Simulation summary

- cobalt oxyhydroxide (No. 43): r²SCAN+rVV10 density 5.66 g/cm³, energy above competing phases -22 meV/atom, cohesive energy 4.54 eV/atom; vs experiment: CoO(OH) (heterogenite, R-3m): density 4.931 g/cm³ (calculated from X-ray cell)